First-principles data

Formula, Space group, System, Theory, Remark, Result
ZrCuGe, Pnma, "r2SCAN-relaxed structure, b < a < c", HSE, -, Sharvin conductance per unit area through the (111) plane 0.353 ×10¹⁵ S/m²
substoichiometric polar Pca2_1 Hf0.5Zr0.5O2 with uncompensated oxygen vacancies occupying 1.56% of the O sublattice, -, "stress-free, one Hf16Zr16O63 SQS, monodomain, 1 = long axis, 3 = polarization direction with fluorite as the nonpolar reference", r2SCAN+rVV10, not checked against measurements, elastic constant C44 93 GPa; elastic constant C55 95 GPa; elastic constant C66 134 GPa
m-HfO2, -, "complex formed by a hydrogen interstitial and a nitrogen interstitial (H_i–N_i), spin-polarized, total moment 0 μB at charge state +2 and 1 μB at charge state +1, not the lowest-energy structure but a metastable one at charge state +2", r²SCAN, a lower electronic state was found; one charge is never the lowest (negative U); one vibration describes it poorly; from an extrapolated curve; such values missed their lab check, "S_HR in charge state +1, from the geometry of charge state +2 140"
NiSi, Pnma, "F migration by the interstitial mechanism, on the way F takes a site of Si and pushes that atom out, in the fastest direction, along [010], under 1 bar each of HF and H2, as if the solution stayed dilute and no compound formed", PBEsol + harmonic transition-state theory on rescaled r2SCAN geometries and vibrations, not checked against measurements, log₁₀[Φ/(atoms m⁻¹ s⁻¹)] at 100 °C -37.4; log₁₀[Φ/(atoms m⁻¹ s⁻¹)] at 400 °C -12.8; log₁₀[Φ/(atoms m⁻¹ s⁻¹)] at 800 °C -1.3
clean C54-TiSi2(001), -, "reacted Ta(NtBu)(NEt2)3 (split into C12H29N3Ta (on Si and Ti) and C4H10N (on Si and Ti)), at a coverage of 0.64/nm²", r2SCAN on r2SCAN+rVV10 geometries, "the thin slab distorts; the surface is metastable, as it has a lower form; other products may be lower", work function with the adsorbate present 3.17 eV
Σ77 (645)[11-2] symmetric tilt grain boundary in fcc Al, -, -, LAK + Landauer transport, the same calculation in r2SCAN missed its lab check, specific resistance (resistance × area) 0.362 fΩ m²; R̄ 33.2 %; areal Landauer conductance 0.9149 ×10¹⁵ S/m²
single Ru impurity atom in amorphous BN with sp² bonding, -, "charge state +1, E_F at midgap, averaged over the lowest-energy site of each cell", HSE06 on r2SCAN geometries, not checked against measurements; the glass is a bond-switching model; the glass settled further in some cells; this method may prefer other sites, solution energy relative to an isolated Ru atom -3.34 eV
alpha-MoSi2, I4/mmm, ruthenium replacing molybdenum (Ru_Mo), RPBE, not checked against measurements, "algebraically smallest eigenvalue of P_ij, the elastic dipole tensor (positive if the crystal expands) -5.1 eV; intermediate principal elastic dipole component (sign convention: positive = expansive) -0.8 eV; maximum eigenvalue of the elastic dipole tensor P_ij (positive = expansive) -0.8 eV"